gas-phase dissociative electron attachment e⁻ + RhCp(CO)(PF3) → Rh(CO)(PF3)⁻ + Cp by PBE0-D3(BJ)//ωB97X-D3(BJ) (remark: not checked against measurements) → thermodynamic threshold (T = 0 K) 1.53 eV
bare Ru(0001), reaction Et* → CH2=CH2* + H* (ligand's decomposition on a metal; following C2H6 → Et* + H), 1.01 nm² cell by rev-vdW-DF2//r²SCAN+rVV10 → forward activation energy 0.24 eV, ΔE‡_rev 0.45 eV
a-SiO2 with an OH site density of 4.1 sites/nm², reaction O-[C6H15Si]* + Ru(EtCp)2 → O-Ru(EtCp)* + [C6H15Si]EtCp (Ru(EtCp)2 = bis(ethylcyclopentadienyl)ruthenium) at a full inhibitor layer of butyl(dimethylamino)dimethylsilane (bound by SiMe2(nBu)(NMe2) + H* → SiC6H15* + C2H7N; 2.1 per nm²), less one molecule per cell,, in-plane cell area 1.45 nm² by HSE06-D3(BJ)//r²SCAN+rVV10 (remark: not checked against measurements; a higher saddle may lie on the way; from a constrained structure, not a true saddle; one patch of a glass that a learned potential made; the slab has a lower form) → saddle-point energy relative to the isolated reactants 3.20 eV, activation energy from the adsorbed state 4.36 eV
Zr2Al (space group I4/mcm) by RPBE + Boltzmann transport (remark: the same calculation in r2SCAN missed its lab check; the mean free path is too short for Boltzmann transport to be reliable) → ρa(373 K), phonon-limited 77.6 μΩ cm, ρph along the c axis at 373 K 46.5 μΩ cm, direction-averaged phonon-limited resistivity at 373 K 63.4 μΩ cm
a-In–Ga–Zn–O with cation ratio In:Ga:Zn = 3:1:1, Ga atom (bonded to 4 O; 3.53 Å from the defect) at an O vacancy holding one H (charge -1; as H on metal; the missing O was bonded to 3 In; nearest metals In at 1.8 Å, In at 1.9 Å, In at 2.1 Å, Ga at 3.5 Å and In at 3.7 Å) by r2SCAN (remark: not checked against measurements; a learned potential made the glass; it may ionize in a larger cell; metals trap two of the electrons, and in HSE06 such forms are almost never as stable as charge +1; without the cell's charged background, about 0.2 eV higher per unit of positive charge; with the core hole its sign may differ) → Ga 1s binding energy shift in the initial-state approximation, relative to the Ga mean in the pristine film 0.11 eV, initial-state ΔBE(Ga 1s) vs. the same atom without the defect -0.01 eV
β-Si3N4 (space group P63/m), interstitial H next to interstitial H, charge -1, spin 1/2, about Cs symmetry, nucleus: Si with 4 N at 1.71 to 1.73 Å, 3.13 Å from the atom with the most spin, mean of 2 alike by PBEsol on HSE06 geometries (remark: this charge is never the stable one; the isotropic part lacks core polarization) → isotropic hyperfine constant a(²⁹Si) -104 MHz, b(²⁹Si) (A∥ = a + 2b) -3.69 MHz
gas-phase reaction SiBr4 + HI → SiBr3I + HBr by ωB97M-V//ωB97X-D3(BJ) (remark: this method missed its lab check on activation energies) → activation enthalpy at 298 K relative to the separated reactants on the singlet surface 181.5 kJ mol⁻¹
aqueous conversion of [CuF(H2O)2] (T-shaped, singlet) to [CuF(H2O)] (linear, singlet), reaction balanced with liquid water by PBE0-D3(BJ)/SMD//B3LYP-D4 with no outer waters (remark: not checked against measurements) → standard ΔG at 25 °C -7.1 kJ mol⁻¹
amorphous In-Ga-Zn oxide (In:Ga:Zn = 1:1:4), Ga atom (neighbours O at 1.82, 1.84 and 1.92 Å; nearest metal Zn at 2.62 Å; 2.21 Å from the defect) with the most spin in its sphere at an O vacancy holding one H (charge 0; as H on metal; the missing O was bonded to 2 Ga and 2 Zn; nearest metals Zn at 1.4 Å, Ga at 1.9 Å, Ga at 2.3 Å, Zn at 2.6 Å and Zn at 3.0 Å) by LAK on r²SCAN geometries (remark: not checked against measurements; a learned potential made the glass; the isotropic part lacks core polarization; this form is never the stable one in HSE06) → ⁶⁹Ga isotropic hyperfine coupling constant 1222 MHz, ⁶⁹Ga principal HFCC (smallest in magnitude) 1157 MHz, intermediate-magnitude ⁶⁹Ga A-tensor principal component 1161 MHz, ⁶⁹Ga hyperfine principal value (largest in magnitude) 1350 MHz
a-In–Ga–Zn–O with cation ratio In:Ga:Zn = 3:1:2, O atom (neighbours Ga at 1.80 Å (which has 4 O), Zn at 1.89 Å (3 O), Zn at 2.05 Å (4 O); 2.66 Å from the defect) at an O vacancy holding two H (charge +1; as two H on metals; the missing O was bonded to 2 In, 1 Ga and 1 Zn; nearest metals In at 2.1 Å, In at 2.1 Å, Ga at 2.3 Å, Zn at 2.8 Å and Ga at 3.3 Å) by HSE06 on r²SCAN geometries (remark: a learned potential made the glass; this form is never the stable one in HSE06) → oxygen-17 isotropic hyperfine coupling (HFC) -15.3 MHz, smallest-magnitude ¹⁷O A-tensor principal component 2.0 MHz, principal ¹⁷O hyperfine coupling constant of intermediate magnitude 2.2 MHz, largest-magnitude principal value of the ¹⁷O hyperfine tensor -50.0 MHz
Zn-Si codoped zincblende AlN with 8.33% and 8.33% of the cations replaced, respectively, relaxed lattice parameters and positions (zero stress), one Al40Zn4Si4N48 SQS, no configurational averaging by LDA (remark: not checked against measurements) → relative energy (wurtzite phase = 0) 7.9 meV per formula unit
an isolated pair of neutral Rb and Re atoms, lowest electronic state found, spin-unrestricted by scalar-relativistic r²SCAN → ⟨S²⟩ at 2.4 Å 6.08, ⟨S²⟩ at 2.6 Å 6.09, ⟨S²⟩ at 2.8 Å 6.12, ⟨S²⟩ at 3 Å 6.16
a shorted capacitor of tetragonal (P4mm) PbTiO3 (001) between TiN(001) electrodes, 16 cation planes thick, ending in TiO2 below and PbO above, rock-salt TiN strained to fit the film, abrupt single-domain model, polarized toward the top interface by LDA on r²SCAN+rVV10 geometries (remark: the same calculation in HSE06 missed its lab check; the electrode is strained by up to 8.1%; sensitive to the k-mesh; carriers spilled into the film in r2SCAN+rVV10, so barriers and fields reflect a pinned band edge, not the interface) → conduction-band offset from the electrode Fermi level (P away from the interface) -0.06 eV, conduction-band offset from the electrode Fermi level (P toward the interface) -0.25 eV, Φp (P pointing away from the interface) 1.68 eV, Φp (P pointing toward the interface) 1.87 eV
rocksalt MgO with 2 Mg replaced by Be in a supercell of 16 formula units, one quasi-random cell, stress-free, space group Cm, pseudocubic axes a ≤ b ≤ c, single domain at 0 K and fixed strain by r²SCAN+rVV10 with PBEsol's Born charges and ε∞ (remark: not checked against measurements; r2SCAN+rVV10 misses the rise in permittivity seen in real (Be,Mg)O films) → secant permittivity along c between ±1 MV/cm 10.2, change in c-axis polarization from 0 to 1 MV/cm 0.82 μC cm⁻², c-axis energy storage density (ESD) at 1 MV/cm 0.41 J/cm³
SiC (space group P63mc), O on Si's site at the stacking fault (4,1) on (0001), 4H polytype, Zhdanov numbers counted towards the Si face, charge 0, relative to its hexagonal site in the bulk by HSE06 on r²SCAN geometries (VASP) (remark: not checked against measurements) → site energy ΔE in a cubic stacking environment, 0.3 Å from the centre of the planar defect towards the cation-terminated face 0.004 eV, site energy at 2.2 Å from the fault center toward the anion face (cubic stacking) 0.013 eV, E_seg (hexagonal stacking, 2.8 Å from the fault midplane toward the cation face) -0.012 eV
Mo + Ir system (two neutral atoms in free space), lowest state found, referenced to the free atoms by scalar-relativistic CCSD(T) (remark: not checked against measurements; lacks spin-orbit coupling, which matters here) → energy relative to the separated atoms at R = 1.8 Å -1.533 eV, energy relative to the separated atoms at R = 2 Å -3.449 eV
bare (110) face of NiAl, Cl atom (bonded to Si) of intact adsorbed SiH3Cl, adsorbate coverage of 1.08 per nm² by r²SCAN ΔSCF on r²SCAN+rVV10 geometries (remark: not checked against measurements; partly dissociated, with a bond stretched by over 18%; at best metastable, as a reacted form is lower) → chemical shift of the chlorine 2p3/2 binding energy relative to chlorine bonded to silicon in SiH3Cl vapour, corrected by adding the work function of the adsorbate-free surface -2.41 eV, initial-state Cl 2p3/2 chemical shift referenced to Si-bonded Cl in the free SiH3Cl molecule, after adding the surface's pre-adsorption work function 0.34 eV, final-state contribution to the Cl 2p3/2 core-level shift relative to Cl bonded to Si in gas-phase SiH3Cl, with the work function of the adsorbate-free surface added -2.75 eV
(111) surface of silicon with one F atop every top-layer Si atom, etch step (*Si)3Si• + CHF3(g) → (*Si)3SiF + CHF2(g) (the dangling bond taking F from CHF3), 1.15 nm² slab cell by HSE06-D3(BJ)//r²SCAN+rVV10 (remark: this method missed its lab check on barriers; semilocal DFT tends to lower or remove radicals' barriers) → activation barrier relative to the adsorbed state 1.16 eV, ΔETS (relative to the separated reactants) 0.99 eV, reverse activation energy from an intermediate 1.22 eV, overall barrier height with desorption, max(Ej − Ei) for state j after state i 1.16 eV
amorphous InGaZnO4 of low density (5.24 g/cm³), O atom (neighbours Ga at 1.94 Å (which has 3 O), Zn at 1.95 Å (4 O), In at 2.04 Å (5 O); 2.61 Å from the defect) at an O vacancy holding one H (charge -1; as H on metal; the missing O was bonded to 2 Ga and 1 Zn; nearest metals Ga at 1.4 Å, Ga at 1.4 Å, Zn at 1.9 Å, Ga at 3.8 Å and In at 3.8 Å) by r2SCAN (remark: such values missed their lab check; a learned potential made the glass; metals trap two of the electrons, and in HSE06 such forms are almost never as stable as charge +1) → ¹⁷O quadrupolar coupling constant C_Q 5.34 MHz, quadrupole asymmetry parameter η 0.54
Ag at an Ta site in a-Ta50N32O18, average over sites by PBEsol on r²SCAN geometries (remark: not checked against measurements; a learned potential made the glass; some hops differ from the host atom's; sites were chosen for an easy hop of the host's atom) → solute–vacancy binding energy for an adjacent Ta vacancy (positive = attraction) 0.01 eV
bilayer of WSSe (Se-W-S from the bottom) on WSe2 sliding from AbA BaB to AbA CbC stacking, bottom-up stacking notation, uppercase anions, strained into a commensurate 1×1 cell by rev-vdW-DF2 (remark: not checked against measurements) → a-axis lattice constant 3.265 Å, change in the electrostatic potential step (top vacuum minus bottom vacuum) 7.2 mV, magnitude of ΔP_2D/2 on switching (out-of-plane dipole per unit area) 0.032 pC/m
elementary step SiCl2N(CH3)2* + * → N(CH3)2* + SiCl2* on tetragonal MoSi2(112) with Si termination by harmonic transition-state theory on RPBE//rev-vdW-DF2 → log10(kf/s⁻¹) at 200 °C 10.8, log10(kf/s⁻¹) at 300 °C 11.2, log10(kf/s⁻¹) at 400 °C 11.5, log10 of the site-normalized backward rate constant in s⁻¹ at unit coverages, 300 °C 7.6
gaseous Zn(OtBu)2, name: bis(tert-butoxo)zinc by r²SCAN-D4//ωB97X-D3(BJ) (remark: not checked against measurements) → ionization energy without geometry relaxation 8.56 eV, adiabatic ionisation energy 8.49 eV, adiabatic electron affinity 0.53 eV, negative-ion vertical detachment energy 1.81 eV
baddeleyite (ZrO2), carbon dopant on an oxygen site neighboring an oxygen vacancy, charge -1, spin 1/2, on the O site with 4 Zr at a mean 2.21 Å and the O site with 3 Zr at a mean 2.09 Å, about C1 symmetry, nucleus: C with 4 Zr at 2.10 to 2.19 Å, part of the defect, 4.38 Å from the atom with the most spin by HSE06 → ¹³C Fermi contact term a -0.62 MHz, ¹³C anisotropic hyperfine parameter b (A∥ = a + 2b) 3.33 MHz, ∫(ρ↑ − ρ↓) dV over the atom's Voronoi cell 0.045 electrons, p-orbital spin population in the atom's PAW sphere 0.009 electrons